DFT-r2SCAN run on non-crystalline InGaZnO₄, H atom (neighbours Zn at 1.72 Å (which has 3 O), Zn at 1.81 Å (4 O); nearest O at 2.46 and 2.49 Å; H at 2.21 Å) with the most spin in its sphere at an O vacancy holding two H (charge +1; as two H on metals; the missing O was bonded to 1 Ga and 3 Zn; nearest metals Zn at 1.8 Å, Zn at 1.9 Å, Zn at 2.6 Å, Ga at 3.1 Å and In at 3.4 Å) (remark: a learned potential made the glass; the structure isn't a minimum in HSE06; this form is never the stable one in HSE06) finished: s-like net spin within the atom's PAW radius = 0.184 electrons